First-principles data

Within rVV10, tetragonal CrPO5 (P4/n, tetragonal) is found to have a magnetization M of 0.1 Bohr magnetons per atom.

a (11-20)-oriented trigonal Cu5Ni surface (P-3m1, trigonal) (5.0 Å thick) was studied in DFT (PBEsol), where its magnetization M equals 0.1 Bohr magnetons per atom.

RbMnSe2 (I-4m2) was studied in PBEsol+SOC, where its magnetization M equals 1.0 Bohr magnetons per atom.

The (100) surface of Fe5Ga (Cmmm) (5.9 Å film) was studied in r2SCAN meta-GGA, where its magnetization M equals 2.3 Bohr magnetons per atom.

Within r2SCAN meta-GGA, a (001)-oriented monoclinic IrK2Br6 surface (C2/m, monoclinic) (17.8 Å thick) is found to have a magnetization M of 0.1 Bohr magnetons per atom.

Within vdW-DF2, the (001) facet of sanguite (CuKCl3) (P2_1/c, monoclinic) (8.6 Å thick) (remark: not the ground state) is found to have a magnetization M of 0.0 Bohr magnetons per atom.

Within DFT (PBEsol), a (110)-oriented tetragonal ZnCo4Hf5 surface (P4/mmm, tetragonal) (6.7 Å thick) is found to have a magnetization M of 0.0 Bohr magnetons per atom.

hexagonal MnBr2 (P6_3mc, hexagonal) was studied in r2SCAN+rVV10, where its magnetization M equals 1.7 Bohr magnetons per atom.